hybrid DFT (HSE06) predicts that KLaPbF6 [P3] has a calculated smallest direct gap of 6.533 eV.
GW (G₀W₀@r2SCAN) predicts that orthorhombic AlB2N3 [Cmc21, no. 36] (at 8 GPa) has a calculated smallest direct gap of 6.535 eV.
AM05 predicts that monoclinic Cs3RbLi2P2 [Pm, no. 6] (-1.5% uniaxial strain along [100]) has a calculated smallest direct gap of 0.962 eV.
WC predicts that hexagonal RbY2CsS4 [P-6m2, no. 187] has a calculated smallest direct gap of 2.804 eV.